Crystal & Symmetry & System & Method & Remark & Result \\
\hline
Ba2Ga2O7Si & P2_1 & free holes & HSE06+SOC & The holes are so heavy that they may hop rather than move in bands, which the calculation assumes & Seebeck coefficient at 300 K (doping 1e+18 per cm³) 748 μV/K; Seebeck coefficient at 300 K (doping 1e+19 per cm³) 549 μV/K; Seebeck coefficient at 300 K (doping 1e+20 per cm³) 350 μV/K; Seebeck coefficient at 300 K (doping 1e+21 per cm³) 143 μV/K \\
uranium nitride UN2 & Fm-3m & - & r2SCAN & - & electronic permittivity 19.0; ionic permittivity 46.5; refractive index 4.36; birefringence 0.000; reflectance below the gap 0.393; electronic polarisability 7.46 Å³ per formula unit \\
gadolinium copper oxide GdCu2O4 & C2/c & - & r2SCAN & - & rms displacement at 298 K (O, a) 0.080 Å; rms displacement at 298 K (O, b) 0.067 Å; rms displacement at 298 K (O, c) 0.079 Å \\
strontium niobium oxide SrNb2O6 & P2_1/c & T = 600 K & r2SCAN & - & frequency below which heat is carried (50%) 68 cm-1; frequency below which heat is carried (90%) 245 cm-1 \\
calcium scandium tantalum oxide Ca2ScTaO6 & P2_1/c & - & r2SCAN & - & strongest infrared line 224 cm-1; strongest infrared line's intensity 1462 km/mol; total infrared intensity 12360 km/mol; highest polar longitudinal frequency 746 cm-1 \\
Ca5P3H & P63/mcm & - & r2SCAN & - & nearest neighbours (Ca–H) 2.63 Å; nearest neighbours (Ca–P) 2.82 Å \\
B6CrO18ScSr6 & R-3 & - & r²SCAN+U & - & rms displacement at 298 K (B, c) 0.071 Å; rms displacement at 298 K (B, perpendicular to c) 0.075 Å; rms displacement at 298 K (O, c) 0.081 Å; rms displacement at 298 K (O, perpendicular to c) 0.089 Å \\
thallium calcium cobalt chloride TlCaCo2Cl8 & P-1 & - & r²SCAN+U+rVV10 & - & nearest neighbours (Co–Cl) 2.20 Å; nearest neighbours (Ca–Cl) 2.72 Å; nearest neighbours (Tl–Cl) 3.42 Å \\